{"compound": "complex of one oxygen vacancy and 2 hydrogen atoms near the a-HfO2/a-SiO2 interface", "system": "at a depth of 2.7 Å in amorphous HfO2 from interface 1", "method": "HSE06", "remark": "one site in one model; includes a wider rearrangement of the stack; a lower structure may be missing; not checked against measurements", "binding energy relative to 2 separated H interstitials 3.8 Å deep in amorphous HfO2 (positive for binding), with the Fermi level at the a-HfO2 midgap [eV]": -1.30}